DFT results

compound & symmetry & functional & VRH-averaged elastic modulus E [GPa] & highest zone-center phonon frequency of the computed cell [1/cm] & Voigt-Reuss-Hill Poisson ratio ν_VRH & vL (polycrystal) [km/s] & transverse sound velocity vt of the polycrystalline aggregate [km/s] & Debye temperature from elastic constants [K] \\
\hline
Mn2Pt10AsP & I4/mmm & PBEsol & 218.2 & 318.8 & 0.344 & 4.484 & 2.188 & 295.7 \\